Simulation summary

* Ag2NiAl (space group No. 156), at 2.5 GPa: BLYP (remark: doubtful) avg. Fermi velocity vF 5.713 10⁵ m/s
* ScPb2TaO6 (space group No. 44), Pmm2 atomic arrangement with 100% mixed pairs: PBE (remark: doubtful: it includes the strain energy of another functional's geometry) energy difference ΔE with respect to the Amm2 ordered configuration -22.37 meV per atom